Calculations on SiHCl3(a) → SiHCl2(a) + Cl(a) on the Ru(0001) facet with RPBE//rev-vdW-DF2 (remark: it probably has a faster way to split; the saddle is mainly another motion than the bond's breaking; further bonds break past the saddle) yield an apparent activation energy relative to the gas-phase reactant of 1.02 eV.